Computed values

crystal  system  method  remark  result
amorphous SiO2 film surface with an areal OH density of 4.1/nm²  reaction AlHMe2 → AlC2H6* + H* (AlHMe2 = hydridodimethylaluminium) at a full inhibitor layer of (dimethylamino)trimethylsilane (bound by SiMe3(NMe2) + H* → SiC3H9* + C2H7N; 2.8 per nm²), 1.45 nm² cell, gas at 10 Pa  transition-state theory on r²SCAN+rVV10  not checked against measurements; one patch of a glass that a learned potential made; the slab has a lower form; with estimated vibrations  log10(net TOF / s⁻¹) at 150 °C, without competing reactions -2.7; log10(net TOF / s⁻¹) at 250 °C, without competing reactions -2.7; log10(net TOF / s⁻¹) at 350 °C, without competing reactions -2.6
TiN(111) with θ(O) = 1 at the next N sites and θ(H) = 1/3 on top of the O  reaction Ru(cymene)(chd) → Ru(cymene)* + chd (with further changes of bonds; Ru(cymene)(chd) = (1,3-cyclohexadiene)(p-cymene)ruthenium), 0.93 nm² cell, gas at 10 Pa  transition-state theory on rev-vdW-DF2//r²SCAN+rVV10  this method missed its lab check on sticking probabilities; crowded by its periodic images; other bonds change too; with estimated vibrations  activation energy for reaction out of the adsorbed state from the Arrhenius equation at 250 °C 1.89 eV; base-10 logarithm of the unimolecular rate constant from the adsorbed state in s⁻¹ at 250 °C -4.2; log10(k_rev/s⁻¹) at 250 °C 7.8; decadic logarithm of the reaction probability per incident molecule at 250 °C -12.4
surface-hydroxylated (-111)-oriented monoclinic HfO2 carrying 2.3 terminally bound and 2.3 bridged OH per nm²  reaction Ru(tmm)(CO)3 → Ru(tmm)(CO)2* + CO (Ru(tmm)(CO)3 = tricarbonyl(trimethylenemethane)ruthenium) at a full inhibitor layer of (dimethylamino)trimethylsilane (bound by SiMe3(NMe2) + H* → SiC3H9* + C2H7N; 3.1 per nm²), less one molecule per cell,, 1.31 nm² cell, gas at 10 Pa  transition-state theory on r²SCAN+rVV10  not checked against measurements; the reference layer relaxed to a lower form; with estimated vibrations  log10(net TOF / s⁻¹) at 150 °C, without competing reactions -23.6; log10(net TOF / s⁻¹) at 250 °C, without competing reactions -19.2; log10(net TOF / s⁻¹) at 350 °C, without competing reactions -16.3
bare W(110)  reaction [C4H9S]* + MoOCl4 → Cl* + [C4H9S]MoOCl3* at a full inhibitor layer of butanethiol (bound by BuSH → C4H9S* + ½ H2; 6.1 per nm²), 1.48 nm² cell  rev-vdW-DF2//r²SCAN+rVV10  not checked against measurements  reaction energy with the products still adsorbed, referenced to the separated reactants -0.13 eV; E(separated products) − E(separated reactants) 1.98 eV
clean Ru(0001) surface  reaction [C8H19O3P]* + Ru(tmm)(CO)3 → [C8H19O3P]Ru(tmm)(CO)2* + CO (Ru(tmm)(CO)3 = tricarbonyl(trimethylenemethane)ruthenium) at a full inhibitor layer of octylphosphonic acid (bound by OctPO3H2 → PC8H18O3* + ½ H2; 5.7 per nm²), 1.57 nm² cell  optB88-vdW//r²SCAN+rVV10  not checked against measurements; a structure isn't fully relaxed; an inhibitor lifts off the surface, over an unknown barrier; from a constrained structure, not a true saddle  saddle-point energy relative to the isolated reactants 3.60 eV; Ea from the adsorbed state 4.07 eV